Q: What does r²SCAN give for Li47N11Te7 (P1)?
A: The calculated density is 2.75 g/cm3, the energy above the lowest-energy combination of other phases is 27 meV per atom and the cohesive energy (E_coh) is 2.88 eV/atom.

Measurements on Sr3Ga2As4 (C2/c) find a density of 4.847 g/cm³ (single crystal, 200 K, calculated from X-ray cell).
Q: What does r²SCAN give for Sr3Ga2As4 (C2/c)?
A: The calculated density is 4.78 g/cm3, the energy above the lowest-energy combination of other phases is -6 meV per atom and the cohesive energy (E_coh) is 3.56 eV/atom.

Q: What does r2SCAN+rVV10 give for La6PtI10 (P-1)?
A: The ΔH_f is -1.60 eV/atom.

Task: estimate the r2SCAN+U+rVV10 result for TiVCl4 (P2/m).
Answer: ΔH_f -1.73 eV/atom